Simulation summary

Mo5WTa (I4mm, tetragonal), neutral Ta antisite on the Mo site (site 5 of 5), supercell size: 35 atoms / r²SCAN+SOC / average DOS within approximately ±0.4 eV of the Fermi level 0.445 states/eV per atom